Computed values

compound  symmetry  case  functional  result
Cu2CdSiTe2S2  Fmm2  (001) surface  r²SCAN+rVV10  surface energy σ 0.48 J/m2
SrBaSiS4  P21/m, No. 11  -  DFT-r2SCAN  shear modulus G 17 GPa; tensile modulus 44 GPa
ReCrTa2  Fm-3m, No. 225  NSP calculation  DFT-r2SCAN  formation energy per atom -0.23 eV/atom
Re2KO4F7  P2/c, No. 13  -  G₀W₀@r²SCAN, before the exciton  calculated fundamental gap from G0W0 without electron–hole interaction 6.54 eV